Calculated properties

AlAs2Ga2InN2 (space group #156), m/n superlattice, m = 1, n = 1 by PET-OMat-S (machine-learned potential) -> shear modulus (Hill average) 30.53 GPa, Young's modulus (Hill average) 80.74 GPa, elastic constant C11 100.2 GPa, elastic constant C12 51.52 GPa, elastic constant C13 56.55 GPa, elastic constant C33 176.5 GPa